Calculated properties

Task: estimate the transition-state theory on optB88-vdW//r2SCAN+rVV10 result for NH3 adsorbed on a full inhibitor layer of (dimethylamino)trimethylsilane (bound by SiMe3(NMe2) + H* → SiC3H9* + C2H7N; 0.7 per nm²) on methylated amorphous SiO₂ with 2.8 Si-CH₃/nm² and 1.4 OH/nm² (model of SiOCH) (1.45 nm² cell) (remark: r2SCAN+rVV10 missed its lab check on layers' densities and losses; one patch of a glass that a learned potential made; the slab may have a lower form).
Answer: Arrhenius activation energy of molecular desorption (250 °C) 0.32 eV, log10 of the rate constant of molecular desorption in s⁻¹ (150 °C) 10.2, log10 of the rate constant of molecular desorption in s⁻¹ (250 °C) 11.0, log10 of the rate constant of molecular desorption in s⁻¹ (350 °C) 11.5 and log10 of the rate constant of molecular desorption in s⁻¹ (450 °C) 11.8